DFT (r2SCAN) gives substitutional Rh on the Zr site in ZrC (zirconium monocarbide) (Fm-3m, no. 225) (remark: not checked against measurements) a solution energy (against bulk Rh and bulk Zr) of 4.62 eV.
r2SCAN+rVV10 on rescaled r2SCAN geometries predicts that the V_Ti–S complex in TiAlN2 (I41/amd, no. 141) (2-fold N-coordinated S, single Al-on-Ti antisite, vacancy formation counted, reference H2S minus H2 for S, pure Ti for the removed atom) (remark: not checked against measurements) has a solution energy (without zero-point energy) of 7.17 eV and a solution energy (with zero-point energy from r2SCAN) of 7.11 eV.
RPBE on rescaled r2SCAN geometries gives an interstitial N atom in WC (tungsten monocarbide) (P-6m2, no. 187) (minimum-energy N_C kick-out configuration, N adjacent to 1 C, C host atoms displaced from lattice sites, N from N2 gas) (remark: not checked against measurements) a solution energy (without zero-point energy) of 4.14 eV and a solution energy (with zero-point energy from r2SCAN) of 4.23 eV.
PBEsol on rescaled r2SCAN geometries predicts that an interstitial C atom in WSi2 (tungsten silicide) (I4/mmm, no. 139) (ground-state site, C source: CH4, by-product: H2) (remark: not checked against measurements) has a solution energy (without zero-point energy) of 5.76 eV and a solution energy (with zero-point energy from r2SCAN) of 5.24 eV.